Computed values

compound  symmetry  system  method  mean surface energy γ [J m-2]  mean tensile surface stress averaged over in-plane directions [N/m]
nickel iron palladium oxide Ni2FePdO6  R3  (01-12) slab, top layer 2 O, then NiPd and, on the other side, top layer 2 O, then NiFe  DFT (r2SCAN)  1.08  1.8
plutonium ruthenium boride PuRu3B2  P6/mmm  (10-10) slab, top layer B, then 2 Ru and, on the other side, top layer PuRu, then B  DFT (r2SCAN)  2.21  0.2